Simulation summary

Within ωB97M(2)//PBE0-D3(BJ), the gas-phase reaction SiH3(vinyl) → SiH2 + C2H4 (remark: not checked against measurements) is found to have a reaction enthalpy ΔH_r at T = 298 K of 229.2 kJ/mol.
an N dangling bond bonded to two Ga and one Al, close to the interface of Si3N4 on polar Al0.25Ga0.75N faces (0.9 Å into the Al0.25Ga0.75N from interface 2, the N face, (000-1), of Al0.25Ga0.75N against Si3N4, total charge 0, reaction: N• + H2 → N-H + H) was studied in LC-ωPBE (remark: one path at one site in one model; the released atom ends up bonded, not free; an end point may not be fully relaxed; more than one step, with one saddle converged; not checked against measurements), where its TS energy referenced to the separated reactants, neutral dangling bond and gas-phase H2 equals 0.50 eV.
the F-43m phase of InAs with Te-for-As substitution at 6.25% of the As positions (doping level 1.1×10²¹ cm⁻³) (periodic array of neutral dopants, at the undoped r2SCAN+rVV10 lattice, no spin-orbit coupling) was studied in TASK on r2SCAN geometries (remark: the same calculation in HSE06 missed its lab check; the sampled k-points may miss some valleys), where its Fermi level position with respect to the valence band edge (E_F − E_v) equals 2.069 eV, its increase in the optical gap ΔE_g,opt equals 1.553 eV, its electron optical mass equals 0.273 mₑ and its unscreened Drude plasma energy equals 2.37 eV.
A C atom (in CO; bonded to O, and to 3 Mo of the surface) of reacted COS (split into CO (on Mo) and S (on Mo)) on adsorbate-free Mo(110) (coverage 0.89 per nm²) was studied in RPBE ΔSCF on r2SCAN+rVV10 geometries (remark: its lab check passed, but had no case like this; other products may be lower), where its C 1s core-electron binding energy (CEBE) from E_F on a scale anchored to one measured line equals 284.70 eV.
Within rev-vdW-DF2, a (10-12) slab of niobium silicide (NbSi2) in P6422 (outer planes as cut: Si/Si2/Si/NbSi at depths of 0.0/0.5/0.9/1.3 Å) (remark: not checked against measurements) is found to have a WF of 5.0 eV. In experiments on NbSi2 (P6222), the work function is 4.19 eV (298 K).
Within RPBE on r2SCAN+rVV10 geometries, single Cd atom on freestanding monolayer h-BN with a tetravacancy (one B and its three nearest neighbours missing) (remark: the same calculation in r2SCAN+rVV10 missed its lab check) is found to have an E_ads at the most favorable site, referenced to the isolated atom, positive for binding of -0.19 eV, a transition-state energy relative to the isolated atom, for passage through the sheet of 3.40 eV, an energy of the lowest-energy site referenced to the adatom on the pristine sheet of 0.07 eV and a transition-state energy for passing through the sheet, relative to an adatom on the pristine sheet of 3.28 eV.
palladium boride (Pd2B) in Pnnm (r2SCAN structure, axes c < a < b) was studied in LAK, where its areal ballistic conductance for transport normal to the (001) plane equals 0.420 ×10¹⁵ S/m², its areal ballistic conductance for transport normal to the (100) plane equals 0.579 ×10¹⁵ S/m², its areal ballistic conductance for transport normal to the (010) plane equals 0.853 ×10¹⁵ S/m², its areal ballistic conductance for transport normal to the (110) plane equals 0.689 ×10¹⁵ S/m², its areal ballistic conductance for transport normal to the (101) plane equals 0.508 ×10¹⁵ S/m² and its areal ballistic conductance for transport normal to the (011) plane equals 0.538 ×10¹⁵ S/m².
Within GGA-PBEsol, TiO2:Al (rutile, 2 Al_Ti + 1 V_O in 8 f.u.) (lowest arrangement found, (110) film clamped to the lattice of SnO2, space group P1, the ideal rutile cell's axes a ≤ b, single domain at 0 K and fixed strain) (remark: the same calculation in r2SCAN+rVV10 missed its lab check; the cell is polar, so this may be a frozen ferroelectric's response; r2SCAN+rVV10 missed a lab check of how strain shifts anatase's soft mode; undoped rutile TiO2 comes out much too soft) is found to have a P_ind normal to the film (E = 1 MV/cm, softer sense) of 5.16 μC/cm² and a dielectric energy storage density under 1 MV/cm perpendicular to the film for the softer field sign of 2.54 J/cm³.
Within rev-vdW-DF2, H2 on Rh(111) with 3.0 preadsorbed CH2CHCH2 per nm² (1.01 nm² cell) (remark: this method missed its lab check on clean surfaces; an adsorbed state may be short-lived; it may split as it lands) is found to have an energy of adsorption (negative = exothermic) of -0.30 eV and a ΔΔE_ads vs. clean surface (positive = weaker binding) of 0.16 eV.
Within B3LYP-D4/C-PCM with no outer waters, aqueous-phase [Ni(C3H2O4)(H2O)4] (octahedral, triplet, ligand bound by 2 carboxyl O; ligand, in any protonation state: malonate) is found to have a largest harmonic wavenumber of 3826 1/cm.
O3 on α-quartz SiO2(0001) with 9.7 geminal silanols per nm² (coverage 0.70 per nm², intact) was studied in r2SCAN+rVV10, where its d_min(H···O) for O-H···O hydrogen bonds donated by the surface equals 2.16 Å and its largest change in d(O–O) from the free to the adsorbed molecule equals 0.003 Å.
hcp Cd (r2SCAN structure) was studied in r2SCAN + SOC + Boltzmann transport with a constant relaxation time (remark: the same calculation in r2SCAN missed its lab check on Hall coefficients for a constant mean free path; the mean Hall coefficient's sign depends on the scattering that is assumed), where its weak-field ordinary Hall coefficient at 295 K with the magnetic field along the a axis equals -0.966 ×10⁻¹⁰ m³/C, its R_H (ordinary, B → 0, B ∥ c, T = 295 K, negative if electron-like) equals 1.39 ×10⁻¹⁰ m³/C and its orientationally averaged weak-field ordinary Hall coefficient at 295 K equals -0.180 ×10⁻¹⁰ m³/C.